Task: estimate the PBE+D3(BJ) result for a sheet of Ga2SeS (R3m) (layer count 3).
Answer: calculated smallest valence-to-conduction band gap at the same k-point 1.364 eV